Calculations on an isolated slab with 6 metal-atom layers built from bulk antipolar Pbca HfO₂ in the (001) orientation (indexed on a 10.0 × 5.2 × 5.0 Å cell, bare, doped with 2 N for O and 1 O vacancy per 52 Å² cell, dopants in the second cation layer) with r2SCAN on r2SCAN+rVV10 geometries (remark: the same calculation in r2SCAN+rVV10 missed its lab check; includes a move of the O vacancy to the surface; includes a rearrangement of a face with the dopants in the middle) yield a segregation energy from the film's middle (negative if favorable) of -0.580 eV per N.
Calculations on a freestanding (001)-oriented monoclinic Hf₀.₅Zr₀.₅O₂ (P21/c) thin film with a thickness of 6 cation layers (Hf and Zr in alternate planes, 2×1 cell, bare, doped with 1 N for O and 1 F for O per 53 Å² cell, dopants in the outermost cation layer at the face with the lower vacuum level before doping) with r2SCAN+rVV10 (remark: this method missed its lab check) yield a segregation energy from the film's middle (negative if favorable) of -0.866 eV per N.
Calculations on a free-standing (110) film of 6 cation layers cut from rutile (P42/mnm) TiO2 (2×1 cell, bare, doped with 2 N for O and 1 O vacancy per 38 Å² cell, dopants in the outermost cation layer) with r2SCAN+rVV10 (remark: this method missed its lab check) yield a segregation energy from the film's middle (negative if favorable) of -0.483 eV per N.
With one-shot HSE06 on r2SCAN+rVV10 orbitals and geometries, we obtain for a freestanding (001)-oriented monoclinic ZrO₂ (P21/c) thin film with a thickness of 6 cation layers (p(2×1), clean surfaces, 2 substitutional N at O sites with 1 O vacancy per 54 Å² cell, dopants in the second cation layer from the surface) (remark: the same calculation in r2SCAN+rVV10 missed its lab check; includes a move of the O vacancy to the surface; the doped film is only metastable with the dopants in the middle) a segregation energy from the film's middle (negative if favorable) of -0.263 eV per N.